Calculated properties

We ran r²SCAN+U on KTlNpCl6 [P-31c] and found that its fully spin-polarised energy range at the top of the valence band is 0.07 eV and its E_CBM(opposite spin) − E_CBM is 0.69 eV.
When LiPbPuBr6 [P-31c] is calculated with r²SCAN+U, the fully spin-polarised energy range at the top of the valence band is 0.52 eV and the E_CBM(opposite spin) − E_CBM is 1.51 eV.
When Cs3Rh2O4 [Cmcm] is calculated with DFT (r2SCAN), the fully spin-polarised energy range at the top of the valence band is 0.10 eV and the E_CBM(opposite spin) − E_CBM is 2.12 eV.
When SrPu4O12 [C2/m] is calculated with r²SCAN+U, the fully spin-polarised energy range at the top of the valence band is 0.90 eV and the E_CBM(opposite spin) − E_CBM is 0.70 eV.
When RbNaNpCl5 [C2/c] is calculated with r²SCAN+U, the fully spin-polarised energy range at the top of the valence band is 2.32 eV and the E_CBM(opposite spin) − E_CBM is 0.81 eV.
When Cs3Ac3PuO8 [R-3m] is calculated with r²SCAN+U, the fully spin-polarised energy range at the top of the valence band is 0.96 eV and the E_CBM(opposite spin) − E_CBM is 0.41 eV.
When LaMnTeO6 [C2/c] is calculated with r²SCAN+U, the fully spin-polarised energy range at the top of the valence band is 1.69 eV and the E_CBM(opposite spin) − E_CBM is 1.03 eV.
When TlAg2CeBr6 [R3] is calculated with r²SCAN+U, the fully spin-polarised energy range at the top of the valence band is 0.01 eV and the E_CBM(opposite spin) − E_CBM is 0.62 eV.
When double perovskite Sr2GdNbO6 is calculated with DFT (r2SCAN), the fully spin-polarised energy range at the top of the valence band is 0.22 eV and the E_CBM(opposite spin) − E_CBM is 0.15 eV.
We ran r²SCAN+U on MgFeSnF6 [C2] and found that its fully spin-polarised energy range at the top of the valence band is 0.90 eV and its E_CBM(opposite spin) − E_CBM is 0.10 eV.
We ran r²SCAN+rVV10 on RbNpSe2 [R-3m] and found that its fully spin-polarised energy range at the top of the valence band is 1.83 eV and its E_CBM(opposite spin) − E_CBM is 0.48 eV.
When C8H14CuN4O8 [P21/c] is calculated with r²SCAN+rVV10, the fully spin-polarised energy range at the top of the valence band is 0.30 eV and the E_CBM(opposite spin) − E_CBM is 1.54 eV.